According to DFT-r2SCAN, Na1 Se2 Tl1 (space group #166) (remark: without LO-TO splitting) has a highest Γ-point phonon frequency of 163 cm⁻¹.

At the r²SCAN+rVV10 level, Pd3P2Se6S2 (space group P-3m1) (remark: without LO-TO splitting) shows a highest Γ-point phonon frequency of 699 cm⁻¹.

According to r²SCAN+rVV10, lithium boron nitride (space group #139) (remark: without LO-TO splitting) has a highest Γ-point phonon frequency of 1689 cm⁻¹.

At the DFT-r2SCAN level, Li1 Se1 Tl1 (space group #129) (remark: without LO-TO splitting) shows a highest Γ-point phonon frequency of 374 cm⁻¹.

According to DFT-r2SCAN, K2 Mg1 O4 Zr1 (space group #12) (remark: without LO-TO splitting) has a highest Γ-point phonon frequency of 609 cm⁻¹.

According to r²SCAN+rVV10, NaAlGeO4 (space group P63) (remark: without LO-TO splitting) has a highest Γ-point phonon frequency of 1010 cm⁻¹.

At the DFT-r2SCAN level, NaAlV2O7 (space group P21/c) (remark: without LO-TO splitting) shows a highest Γ-point phonon frequency of 1030 cm⁻¹.

At the DFT-r2SCAN level, MgCdGeSe4 (space group Pnma) (remark: without LO-TO splitting) shows a highest Γ-point phonon frequency of 302 cm⁻¹.